Simulation summary

Mg4La3Sr in I4/mmm was studied in r2SCAN, where its ΔHf equals -0.09 eV/atom.
Li5NCl2 in Immm was studied in r2SCAN, where its ΔHf equals -1.29 eV/atom.